First-principles data

Crystal & Case & Method & Remark & Cu 2p3/2 BE (vs. EF, one-point calibration to experiment) [eV] & Binding energy offset of the copper 2p3/2 photoemission peak from the substrate's own peak [eV] & Cu 2p3/2 core-level shift excluding final-state screening, relative to the same line of the substrate [eV] & Final-state component of the Cu 2p3/2 CLS (referenced to the substrate line) [eV] \\
\hline
Cu(111) (clean surface) & surface Cu atom (bonded to 9 Cu, and to N of the adsorbate; 0.3 Å above the adsorbate-free surface's top heavy atom; Cu-Cu 2.53 to 2.67 Å, Cu-adsorbate N 2.10 Å; one of 2 alike) beside intact adsorbed W(NtBu)2(NMe2)2, adsorbed at an areal density of 0.67/nm² & r²SCAN ΔSCF on r²SCAN+rVV10 geometries & its lab check passed, but had no case like this & 932.69 & -0.12 & 0.04 & -0.16 \\